Simulation summary

Within LDA, a neutral magnesium vacancy defect in Mg<sub>2</sub>Zn<sub>5</sub>Te<sub>7</sub> (space group Imm2) (28-atom cell, μ<sub>i</sub> = μ<sub>i</sub>(pure element)) (remark: doubtful: it includes the strain energy of another functional's geometry) is found to have a formation energy of 3.6 eV.
Within r2SCAN, a neutral Sn interstitial in AuIn2Sn2Sb (space group R-3m) (24-atom cell, from the pure elements) (remark: doubtful: it includes the strain energy of another functional's geometry) is found to have a formation energy of 1.2 eV.
Within r2SCAN, a neutral iron vacancy defect (site 2 of 3) in Fe<sub>7</sub>Ir (space group I4/mmm) (Ir-rich limit, 32-atom supercell) is found to have a formation energy of 2.1 eV.
A neutral tantalum interstitial in VTaO<sub>4</sub> (space group P2/c) (24-atom cell, μ<sub>i</sub> = μ<sub>i</sub>(pure element)) was studied in PBEsol (remark: doubtful), where its formation energy equals 0.3 eV.